Simulation summary

## rhombohedral LaAlO3
r2SCAN results
lattice parameter along the a axis: 5.368 Å
lattice constant c: 13.11 Å
expt.: a = 3.79 Å (pseudo-cubic perovskite, single crystal, pseudo-cubic lattice parameter)

## (001) cubic V4AlSe8 surface [F-43m], 15.1 Å thick film
r2SCAN results
remark: doubtful: the reference from which the result counts may be unsound
E_surf: 0.07 J/m²

## rhombohedral In6Al7 [R-3m]
r2SCAN results
density of states within about 0.4 eV of the Fermi energy: 0.390 states/eV per atom

## (110) tetragonal La4PdAg3 surface [P4/mmm], 7.9 Å thick film
r2SCAN results
mean distance to the closest neighbouring atom: 3.132 Å
film thickness (nucleus to nucleus): 5.451 Å
shortest interatomic contact: 2.921 Å

## InGa4P4As [Cm], (010) surface, 7.9 Å film
SCAN+rVV10 results
ionization energy: 5.50 eV

## hexagonal La3Pt2CuIn3 [P-62m]
r2SCAN+SOC results
density of states within about 0.2 eV of the Fermi energy: 0.556 states/eV per atom

## tetragonal CsRbH2Br4 [I422]
PET-OMat-S (machine-learned potential) results
volume: 34.9 Å³/atom

## (10-10) rhombohedral MgAu4CuAl2 surface [R-3m], 6.4 Å thick film
HSE12 results
remark: doubtful: the cells may differ in a second way, such as a distortion that only some of them made, so their differences needn't come from the stated change
density of states within about 0.2 eV of the Fermi energy: 0.234 states/eV per atom